Simulation summary

## O dangling bond (backed by one Si) near the interface of SiO2 on Si(111), 4.2 Å into the amorphous SiO2 from interface 1, Fermi level at the VBM of Si, against H2 molecules
HISS results
remark: one site in one model; not checked against measurements
formation energy of the defect in charge state -1 relative to the same site passivated by hydrogen: 3.15 eV

## undercoordinated Si atom with three Si neighbours near the interface of an Al-doped HfO2/SiO2 stack on Si(001), 0.7 Å into the Si from interface 4, the lower (001) face of Si against SiO2, Fermi level at the VBM of Si, against H2 molecules
r2SCAN results
remark: one site in one model; not checked against measurements
formation energy of the defect in charge state +1 relative to the same site passivated by hydrogen: 1.15 eV
formation energy of the defect in charge state 0 relative to the same site passivated by hydrogen: 1.00 eV
formation energy of the defect in charge state -1 relative to the same site passivated by hydrogen: 1.68 eV